compound, symmetry, system, method, remark, result
SbAsSe3, Pnma, -, r2SCAN+D4, -, vacuum level difference across the freestanding monolayer 0.00 eV
NdBi2O4Cl, P4/mmm, -, hybrid DFT (HSE06), 4f levels left out, calculated Eg (direct) 2.70 eV; calculated Eg^SOC 2.11 eV
Y6As5Te, C2/m, (10-1) surface, r2SCAN+rVV10, -, work function 3.47 eV
SrAl2Ge2, P-3m1, -, DFT (r2SCAN), -, ρ 4.12 g/cm^3; energy relative to competing phases -123 meV per atom; total DOS at the Fermi energy 0.05 per eV per atom
GaAl2Te3, C2/m, -, DFT (r2SCAN), -, ρ 4.27 g/cm^3; energy relative to competing phases -1 meV per atom; cohesion energy 3.28 eV/atom
LiTaO2, P63/mmc, -, DFT (r2SCAN), no self-trapped carrier was found, self-trapping energy EST of a hole 0.00 eV
BaZn2Si2O7, Cmcm, -, DFT (r2SCAN), -, K0 97 GPa
Cs7Fe4F15, P21/c, -, r2SCAN+U, -, ρ 4.65 g/cm^3; energy relative to competing phases 9 meV per atom
K3O(NO2), I4cm, -, DFT (r2SCAN), -, net spin moment 0.00 μ_B/atom
Ba2Zr3ReF20, P1, -, DFT (r2SCAN), -, K0 36 GPa
Ba2W2N5, C2/m, neutral vacancy on the tungsten sublattice, DFT (r2SCAN), -, M_tot(with vacancy) − M_tot(pristine) 0.00 Bohr magnetons
TlPrTe4, P4/nbm, (001) surface, DFT (r2SCAN), may be polar, γ_surf 0.33 J/m^2